Formula; Space group; Case; Method; Result
rhombohedral Hf2TaOs5Ga2; R-3m; -; r2SCAN meta-GGA; ΔE_f -0.5 eV atom⁻¹
orthorhombic RbNiO2; Pna2_1; transition: Néel; r2SCAN+U fit to orders, Monte Carlo; T_N from exchange constants fitted to spin-configuration energies 624 K